Computed values

Ti3SiC2 (space group P6_3/mmc, hexagonal), vanadium diffusion by exchange with a vacancy, on Si's site, paired with a vacancy of Si by RPBE on r2SCAN geometries (remark: the same calculation in r2SCAN missed its lab check) -> activation energy of diffusion at a fixed vacancy concentration 0.97 eV
NbC (space group Fm-3m, cubic), Re diffusion by exchange with a vacancy, on Nb's site, paired with a vacancy of Nb by RPBE on r2SCAN geometries (remark: the same calculation in r2SCAN missed its lab check; the ideal crystal is unstable in this method) -> activation energy of diffusion at a fixed vacancy concentration 3.97 eV
MoC (space group P-6m2), Sn migration by the vacancy mechanism, on Mo's site, paired with a vacancy of Mo by RPBE on r2SCAN geometries (remark: the same calculation in r2SCAN missed its lab check) -> activation energy of diffusion at a fixed vacancy concentration 2.56 eV
AlV2C (space group P6_3/mmc, hexagonal), Pt diffusion by exchange with a vacancy, on Al's site, paired with a vacancy of Al by PBEsol on r2SCAN geometries (remark: the same calculation in r2SCAN missed its lab check) -> activation energy of diffusion at a fixed vacancy concentration 1.02 eV
TiSi2 (space group Cmcm, orthorhombic), Bi diffusion by exchange with a vacancy, on Si's site, paired with a vacancy of Si, axes a < c < b by r²SCAN (remark: this method missed its lab check) -> activation energy of diffusion at a fixed vacancy concentration 0.36 eV
TaC (space group Fm-3m, cubic), Bi diffusion by exchange with a vacancy, on Ta's site, paired with a vacancy of Ta by r²SCAN (remark: this method missed its lab check; a saddle isn't fully relaxed) -> activation energy of diffusion at a fixed vacancy concentration 4.80 eV
HfN (space group Fm-3m, cubic), Ga diffusion by exchange with a vacancy, on N's site, paired with a vacancy of N by PBEsol on r2SCAN geometries (remark: the same calculation in r2SCAN missed its lab check) -> activation energy of diffusion at a fixed vacancy concentration 3.31 eV
TaN (space group P-62m, hexagonal), In diffusion by exchange with a vacancy, on Ta's site, paired with a vacancy of Ta by PBEsol on r2SCAN geometries (remark: the same calculation in r2SCAN missed its lab check; may not be converged with the cell's size) -> activation energy of diffusion at a fixed vacancy concentration 4.88 eV
AlNi (space group Pm-3m, cubic), K diffusion by exchange with a vacancy, on Al's site, paired with a vacancy of Al by RPBE on r2SCAN geometries (remark: the same calculation in r2SCAN missed its lab check) -> activation energy of diffusion at a fixed vacancy concentration 1.29 eV
Ti2N (space group P4_2/mnm, tetragonal), Y diffusion by exchange with a vacancy, on Ti's site, paired with a vacancy of Ti by RPBE on r2SCAN geometries (remark: the same calculation in r2SCAN missed its lab check) -> activation energy of diffusion at a fixed vacancy concentration 1.96 eV
VN (space group P-6m2, hexagonal), Sn diffusion by exchange with a vacancy, on N's site, paired with a vacancy of N by RPBE on r2SCAN geometries (remark: the same calculation in r2SCAN missed its lab check; a structure wasn't relaxed in its final electronic state; an upper bound) -> activation energy of diffusion at a fixed vacancy concentration 2.71 eV
AlRh (space group Pm-3m, cubic), Na diffusion by exchange with a vacancy, on Al's site, paired with a vacancy of Al by RPBE on r2SCAN geometries (remark: the same calculation in r2SCAN missed its lab check; an upper bound) -> activation energy of diffusion at a fixed vacancy concentration 2.05 eV
TaSi2 (space group P6_222, hexagonal), Zr diffusion by exchange with a vacancy, on Ta's site, paired with a vacancy of Ta by PBEsol on r2SCAN geometries (remark: the same calculation in r2SCAN missed its lab check; an upper bound) -> activation energy of diffusion at a fixed vacancy concentration 5.55 eV
IrSi (space group Pnma), Nb migration by the vacancy mechanism, on Ir's site, paired with a vacancy of Ir, axes b < a < c by PBEsol on r2SCAN geometries (remark: the same calculation in r2SCAN missed its lab check; an upper bound) -> activation energy of diffusion at a fixed vacancy concentration 2.81 eV
TaB2 (space group P6/mmm, hexagonal), Pd diffusion by exchange with a vacancy, on Ta's site, paired with a vacancy of Ta by RPBE on r2SCAN geometries (remark: the same calculation in r2SCAN missed its lab check) -> activation energy of diffusion at a fixed vacancy concentration 4.76 eV
Ru2Al3 (space group I4/mmm), Cr migration by the vacancy mechanism, on Al's site, paired with a vacancy of Al by RPBE on r2SCAN geometries (remark: the same calculation in r2SCAN missed its lab check; an upper bound) -> activation energy of diffusion at a fixed vacancy concentration 0.57 eV